DFT results

PbSb2O6-type nickel antimonate, at 4.5 GPa | DFT-r2SCAN | volume strain ε$_V$: -2.925 %
lanthanum tantalate (LaTaO$_4$) (space group I4$_1$/a, no. 88), at 5 GPa | DFT-r2SCAN | volume strain ε$_V$: -3.914 %
Cd2ZnS2Se (space group P3m1), at 4.5 GPa | DFT-PBEsol | volume strain ε$_V$: -6.174 %
Ag$_2$CuIn (space group P3m1, no. 156), at 8 GPa | DFT-r2SCAN | volume strain ε$_V$: -7.003 %